First-principles data

* Au2InPd7Sn2 [Cm]: r2SCAN+SOC density of states within about 0.4 eV of the Fermi level 0.405 states/eV per atom
* iron palladium sulfide FePdS₂ [P-6m2, No. 187]: MACE-MPA-0 (machine-learned potential) volume 15.3 Å³ per atom